{"compound": "CH3CNCH3 adsorbed on Al-terminated θ-CuAl2(001)", "method": "optB88-vdW//rev-vdW-DF2", "remark": "the same calculation in rev-vdW-DF2 missed its lab check", "reaction energy to form it from the gases CH4, NH3 and H2 [eV]": 2.02}
{"compound": "BC on Si-terminated CoSi2(111)", "method": "r2SCAN+rVV10//rev-vdW-DF2", "remark": "the same calculation in rev-vdW-DF2 missed its lab check", "reaction energy to form it from the gases BH3, CH4 and H2 [eV]": 1.40}